optB88-vdW predicts that an orthorhombic SrCa2Te3(010) slab [#71] (16.1 Å thick layer) has an E_vac − E_VBM of 4.75 eV. rev-vdW-DF2 gives a rhombohedral YScAl2N4(11-20) slab [#160] (4.7 Å thick layer) an E_vac − E_VBM of 4.02 eV. hybrid DFT (HSE06) predicts that orthorhombic IrCuB [#43] has a D(E) averaged from about 0.4 eV below to about 0.4 eV above EF of 0.142 states/eV per atom. rev-vdW-DF2 predicts that rhombohedral Ti2CSb [#166] (remark: doubtful: it includes the strain energy of another functional's geometry) has a ΔHf of -0.68 eV/atom. DFT (r2SCAN) predicts that a nanosheet of monoclinic AlBiSe [#11] (1 monolayer) has an E_vac − E_VBM of 4.49 eV. DFT (PBEsol) predicts that orthorhombic In5AlAs3Sb3 [#38] has a D(E) averaged from about 0.4 eV below to about 0.4 eV above EF of 0.357 states/eV per atom. BEEF-vdW predicts that Sc substituting for Y in YIr2GaSi [P4/nmm] (1 in 8) has a D(E) averaged from about 0.4 eV below to about 0.4 eV above EF of 0.445 states/eV per atom. DFT (r2SCAN) predicts that a tetragonal TiNi2Ga(110) slab [#123] (6.4 Å thick layer) (remark: doubtful) has a D(E) averaged from about 0.2 eV below to about 0.2 eV above EF of 0.825 states/eV per atom. hybrid DFT (HSE06) predicts that tetragonal In2GaPSb2 [#119] has a me* of 0.03 m_e. r2SCAN+rVV10 gives Br on the Mg site (Br_Mg) in tetragonal MgC2 [#136] (1 out of 16) a computed energy separation between the highest filled and lowest empty states of 0.667 eV. HSE06+D3(BJ) predicts that a nanosheet of monoclinic AgSeO3 [#11] (1 monolayer) has an E_vac − EF of 6.15 eV. SCAN predicts that a neutral Sc vacancy (site 3 of 3) in Sc5AlN6 [Pmmm] (48-atom cell, from the pure elements) (remark: doubtful: it includes the strain energy of another functional's geometry) has an E_f of 9.98 eV. DFT (r2SCAN) gives Hf substituting for Nb (site 3 of 6) in Nb2AsP [Cm] (5.56% Hf) a unit-cell edge length a of 12.14 Å, a unit-cell parameter b of 3.401 Å, a length of lattice vector c of 10.20 Å, an avg. dopant–NN distance (6 neighbors) of 2.628 Å and a volumetric strain based on volume per atom of 0.634 %. hybrid DFT (HSE06) gives the (110) surface of Fe5WSi4 [P4/mmm] (3.8 Å film) (remark: doubtful) an E_vac − EF of 4.43 eV. DFT (PBEsol) predicts that a rhombohedral Y2PtTe(11-20) slab [#160] (6.2 Å thick layer) has an electron affinity (EA) of 3.40 eV. DFT (r2SCAN) predicts that a neutral Mg-on-Cu antisite (Mg_Cu) in cubic MgCu6O8 [#225] (30 atoms per supercell) has an avg. 1NN radial relaxation around the defect (+ outward, − inward) of 0.084 Å and a largest atomic shift in the host crystal of 0.088 Å. hybrid DFT (HSE06) gives an orthorhombic Ag2TlAsS4(010) slab [#23] (16.9 Å thick layer) an E_vac − E_VBM of 6.01 eV. DFT (r2SCAN) predicts that Sr on the K site (Sr_K) (site 2 of 2) in rhombohedral K2InBiCl6 [#146] (1 out of 8) has a computed widest gap in the density of states around EF of 2.113 eV and a computed energy separation between the highest filled and lowest empty states of 0.000 eV. vdW-DF-C09 predicts that Ga on the Zn site (Ga_Zn) in hexagonal Sc3Cu2Zn3 [#189] (1 out of 9) (remark: doubtful: it includes the strain energy of another functional's geometry) has an energy of substitution of -0.67 eV. DFT (PBEsol) gives Mg substituting for Ag in BaLa3Ag4 [P4/mmm] (1 in 16) a D(E) averaged from about 0.4 eV below to about 0.4 eV above EF of 0.996 states/eV per atom. DFT (PBEsol) gives Rh on the Pb site (Rh_Pb) in galena (PbS) [#225] (1 out of 16) a unit-cell edge length a of 5.853 Å, an avg. dopant–NN distance (6 neighbors) of 2.492 Å and a volumetric strain based on volume per atom of -2.567 %. HISS gives a sheet of NpI3 [Cmcm] (1 layer) a computed band-gap energy of 3.18 eV. rev-vdW-DF2 gives a neutral Ag-on-Au antisite in SrAu3Ag2 [P6/mmm] (36-atom cell, from the pure elements) (remark: doubtful: it includes the strain energy of another functional's geometry) an E_f of 0.28 eV. r2SCAN+rVV10+SOC predicts that Zr on the Ir site (Zr_Ir) in L10 NbIr (1 out of 16) has an energy of substitution of 1.32 eV.